- amorphous SiO₂ surface with an OH density of 4.1 nm⁻², reaction [C4H10O3P]* + Ru(chd)(CO)3 → [C4H10O3P]Ru(chd)(CO)2* + CO (Ru(chd)(CO)3 = tricarbonyl(1,3-cyclohexadiene)ruthenium) at a full inhibitor layer of butylphosphonic acid (bound by BuPO3H2 + OH* → PC4H10O3* + H2O; 3.4 per nm²), A = 1.45 nm² per cell: HSE06-D3(BJ)//r2SCAN+rVV10 (remark: not checked against measurements; from a constrained structure, not a true saddle; one patch of a glass that a learned potential made; the slab has a lower form) transition-state energy (relative to the separated reactants) 1.10 eV, activation barrier (from the adsorbed state) 1.86 eV
- clean (0001) surface of ruthenium, reaction HfI4 → HfI4* (between the inhibitors) at a full inhibitor layer of bis(dimethylamino)dimethylsilane (bound by SiMe2(NMe2)2 → SiC6H17N2* + ½ H2; 1.9 per nm²), A = 1.57 nm² per cell: optB88-vdW//r2SCAN+rVV10 (remark: not checked against measurements; the inhibitors move aside, over an unknown barrier; the top may be a constrained point on the way into the layer) transition-state energy (relative to the separated reactants) 0.36 eV, activation barrier (from the adsorbed state) 0.98 eV